Simulation summary

According to HSE06, Be₃Ba₃As₂PH₃ (R3) has an isotropic shear modulus μ (Hill approximation) of 45.00 GPa, a modulus of elasticity (Hill average) of 107.6 GPa, an enthalpy of mixing ΔH_mix from the P3m1 end members BaBePH and BaBeAsH of -0.118 meV per atom, a Poisson's ratio (Hill) of 0.196, a longitudinal wave speed c_L in a polycrystal of 4.967 km/s and an aggregate shear-wave velocity V_S of 3.055 km/s. At the LDA level, Y substituting for Ti in TiGeSe6 (P-1) (1 in 4) (remark: doubtful) shows a total spin magnetic moment of the cell of 0.000 Bohr magnetons and a largest local spin magnetic moment μ_spin of 0.000 Bohr magnetons. At the r2SCAN+rVV10 level, the point defect Co_S (site 2 of 2) in S (P3₂) (1-in-27 replacement) shows a total spin magnetic moment of the cell of 3 Bohr magnetons and a largest local spin magnetic moment μ_spin of 2.204 Bohr magnetons. According to MACE-MPA-0 (machine-learned potential), HfSc₄N₄ (R3̄m) has an average volume per atom of 13.1 Å^3/atom. According to PBEsol, Y4ScCu5 (P4/mmm) has a density of states N(E) averaged over approximately E_F ± 0.2 eV of 0.614 states/eV per atom, an isotropic shear modulus μ (Hill approximation) of 39.68 GPa, a modulus of elasticity (Hill average) of 102.4 GPa, a single-crystal elastic constant C11 of 130.9 GPa, a single-crystal elastic constant C12 of 51.78 GPa and a single-crystal elastic constant C13 of 59.91 GPa. According to HSE06, the Mo₆TaTi₂(010) surface (C2/m) (6.6 Å slab) has a workfunction of 4.81 eV. According to r2SCAN, the CoMn₃V₂Si₂(112̄0) surface (R3m) (3.9 Å slab) (remark: doubtful) has an average nearest-neighbour interatomic distance of 2.372 angstrom, a slab thickness between the outermost nuclei of 2.296 angstrom and a closest atom–atom distance of 2.299 angstrom. At the HSE06 level, the In₃Ir₂(0001) surface (P3̄m1) (11.0 Å slab) shows a density of states N(E) averaged over approximately E_F ± 0.2 eV of 0.453 states/eV per atom. According to PBEsol, Cr₂Hf₄CN₅ (P3̄m1) has a density of states N(E) averaged over approximately E_F ± 0.4 eV of 0.322 states/eV per atom, a near-E_F spin polarization of 2.52 % and a largest local spin magnetic moment μ_spin of 2.071 Bohr magnetons. According to r2SCAN, the point defect Hf_La in Pd₂LaSb₂ (Cmme) (1-in-6 replacement) has a density of states N(E) averaged over approximately E_F ± 0.4 eV of 0.391 states/eV per atom. According to PET-MAD-S 1.6 (machine-learned potential), a sheet of PdNb2S3Se3 (Cm) (1 layer) (remark: doubtful: it includes the strain energy of another functional's geometry) has an E_form of -0.88 eV atom⁻¹. According to r2SCAN, the neutral point defect Cᵢ in RuNbK₂O₆ (Fm3̄m) (simulation box of 30 atoms) has a maximum change in position of a host atom of 0.889 angstrom. According to AM05, the neutral point defect Hᵢ in InScRb₂Cl₆ (R3̄) (30 atoms per supercell, pure elements as reference) (remark: doubtful: it includes the strain energy of another functional's geometry) has a formation enthalpy of 1.75 eV. According to PBEsol, the point defect Cd_Au (site 2 of 2) in AgAu₆Mg (P6̄m2) (1-in-18 replacement) (remark: doubtful) has a density of states N(E) averaged over approximately E_F ± 0.4 eV of 0.323 states/eV per atom. According to r2SCAN, Ni₃PtCo (I4mm) has a density of states N(E) averaged over approximately E_F ± 0.4 eV of 1.140 states/eV per atom, a near-E_F spin polarization of -70.95 % and a largest local spin magnetic moment μ_spin of 2.060 Bohr magnetons. At the PBEsol level, a neutral O vacancy (site 1 of 6) in Hf2SnGeO8 (Pmmm) (24-atom cell, from the pure elements) shows a formation enthalpy of 4.10 eV. According to r2SCAN, the point defect Zn_In in InLiP₂O₇ (P2₁) (1-in-4 replacement) has a total spin magnetic moment of the cell of 1 Bohr magnetons and a largest local spin magnetic moment μ_spin of 0.166 Bohr magnetons. At the PBEsol level, the neutral point defect Snᵢ in SnCuAg₂S₄ (I4̄) (32 atoms per supercell, pure elements as reference) shows a formation enthalpy of 0.42 eV. According to HSE06, the neutral point defect S_Te (site 2 of 3) in Ag₂BaSiSTe₃ (P1) (32 atoms per supercell, pure elements as reference) (remark: doubtful: it includes the strain energy of another functional's geometry) has a formation enthalpy of -0.63 eV. According to SevenNet-l3i5+D3(BJ) (machine-learned potential), the neutral point defect V_O (6-fold site) in Na₆S₂O₉ (I4/mmm) (34 atoms per supercell, pure elements as reference) has a formation enthalpy of 5.10 eV. At the HSE06 level, the Bi₂Ti₆P(101̄0) surface (P6̄2m) (6.3 Å slab) shows a workfunction of 3.83 eV. According to PBEsol, Pt₃IrSb₈ (R3̄) has an E_form of -0.44 eV atom⁻¹. According to HISS+SOC, the Tl₂BeSiTe₄(100) surface (I4̄2m) (4.2 Å slab) has an electron affinity χ of 4.94 eV. According to HISS, an atomically thin sheet of MoTaSe₄ (Pmma) (4-layer-thick film) has a calculated energy gap of 0.00 eV. At the PBEsol level, a neutral Pt-on-Rh antisite in Y2RhPt5 (Pbam) (32-atom cell, from the pure elements) shows a formation enthalpy of -0.69 eV. According to vdW-DF-C09, the AlPd₆La₂(0001) surface (R3̄m) (11.6 Å slab) (remark: doubtful: it includes the strain energy of another functional's geometry) has a surface energy σ of 1.34 J/m2. According to vdW-DF-cx, the neutral point defect Fe_Ta (8-fold site) in FeW₂Ta₃ (P4/mmm) (simulation box of 24 atoms) has a density of states N(E) averaged over approximately E_F ± 0.4 eV of 0.743 states/eV per atom, a near-E_F spin polarization of 23.80 %, a total spin magnetic moment of the cell of 3.615 Bohr magnetons and a largest local spin magnetic moment μ_spin of 1.566 Bohr magnetons. At the r2SCAN0 level, Ba2LuScAu2Te6 (C2/m) (remark: doubtful: the cell and its end members may not have kept one structure) shows an enthalpy of mixing ΔH_mix from the Cmcm end members BaScAuTe₃ and BaLuAuTe₃ of -0.258 meV per atom. At the r2SCAN+rVV10 level, the neutral point defect V_Te (site 4 of 5) in ZnHg₃MgTe₅ (Cm) (30 atoms per supercell, pure elements as reference) shows a formation enthalpy of 3.71 eV. According to r2SCAN, the point defect Hf_Ti (8-fold site) in Ti₅Sb₃ (P6₃/mcm) (1-in-20 replacement) has a density of states N(E) averaged over approximately E_F ± 0.4 eV of 0.742 states/eV per atom, a near-E_F spin polarization of 14.04 %, a total spin magnetic moment of the cell of 6.983 Bohr magnetons and a largest local spin magnetic moment μ_spin of 0.550 Bohr magnetons. According to vdW-DF-C09, the point defect Cd_Al in AlTa₄C₃ MAX phase (x_Cd = 25%) has a density of states N(E) averaged over approximately E_F ± 0.4 eV of 0.287 states/eV per atom. At the WC level, the (100) surface of Na3GaI4 (I4/mmm) (12.8 Å film) shows an electron affinity χ of 2.26 eV.